Calculated properties

## ordered In₀.₆Ga₀.₄Sb (Cm), neutral oxygen interstitial, 30-atom cell, from the pure elements
DFT (LDA) results
remark: doubtful: it includes the strain energy of another functional's geometry
energy of formation: -1.68 eV

## TiSnPt₂S₈ (P3m1), neutral platinum vacancy (site 1 of 2), 36-atom cell, from the pure elements
DFT-r2SCAN results
remark: doubtful: it includes the strain energy of another functional's geometry
energy of formation: 5.07 eV